First-principles data

Crystal; Space group; Case; Functional; Remark; Formation energy [eV]
Na3B20; Cmmm, No. 65; neutral boron vacancy (VB) (site 2 of 6), 46-atom supercell, B-rich conditions; r²SCAN; -; 3.86
HfRuFeGa; F-43m, No. 216; neutral iron on the ruthenium site (FeRu), vs. pure elements, 32 atoms/cell; GGA-PBEsol; -; 0.47
thorium(IV) nitride (Th3N4); R-3m, No. 166; neutral thorium vacancy (VTh) (6-fold site), 28-atom supercell, N-rich conditions; optB88-vdW; doubtful: it includes the strain energy of another functional's geometry; 5.45
SnGeSi4N8; I-4; neutral Ge interstitial, 28-atom cell, from the pure elements; SevenNet-0 (machine-learned potential); doubtful; 4.86
Mg6CuGaO8; P4/mmm; neutral Cu-on-Mg antisite (site 1 of 3), 32-atom cell, from the pure elements; r²SCAN; -; 4.17
ZrIr2Pd; P4/mmm; neutral Ir-on-Zr antisite, 32-atom cell, from the pure elements; r2SCAN-L; doubtful: it includes the strain energy of another functional's geometry; 4.18
Zr3NO; R-3, No. 148; neutral zirconium self-interstitial (Zr_i), vs. pure elements, 30 atoms/cell; r²SCAN; -; 5.37
Ti4SnBiN2; P-6m2, No. 187; neutral nitrogen vacancy (VN), vs. pure elements, 32 atoms/cell; LDA; doubtful: it includes the strain energy of another functional's geometry; 5.32
NiCu15; P-6m2, No. 187; neutral copper vacancy (VCu) (site 3 of 5), 48-atom supercell, Cu-rich conditions; r2SCAN+rVV10; -; 1.44
NbW3S7Se; P3m1; neutral S interstitial, 36-atom cell, from the pure elements; vdW-DF-cx; doubtful: it includes the strain energy of another functional's geometry; 1.67
ZrAuGaSn; Pmmm, No. 47; neutral gallium on the gold site (GaAu), vs. pure elements, 32 atoms/cell; HSE; doubtful: it includes the strain energy of another functional's geometry; 0.29
NbWTi2O8; Cmm2; neutral O vacancy (site 1 of 4), 24-atom cell, from the pure elements; r2SCAN+rVV10; -; 6.12
Ga3AlB4N8; Cm, No. 8; neutral gallium on the boron site (GaB) (site 2 of 3), vs. pure elements, 32 atoms/cell; HSE; doubtful: it includes the strain energy of another functional's geometry; 1.72
KNa4I5; Immm, No. 71; neutral iodine vacancy (VI) (site 2 of 3), vs. pure elements, 30 atoms/cell; vdW-DF-cx; doubtful: it includes the strain energy of another functional's geometry; 3.92
Cd7HgS6Te2; P3m1, No. 156; neutral cadmium vacancy (VCd) (site 4 of 7), vs. pure elements, 48 atoms/cell; r²SCAN; -; 2.06
PtPdAuBi; F-43m, No. 216; neutral palladium vacancy (VPd), vs. pure elements, 32 atoms/cell; PET-OMAD-S (machine-learned potential); -; 0.20